Simulation summary

According to OrbMol (a learned potential, on PBE0 structures), free (HO)₃Si-OSiH₃ has a D(Si–O) of 6.116 eV and a reaction energy ΔE with a single F atom of -0.756 eV.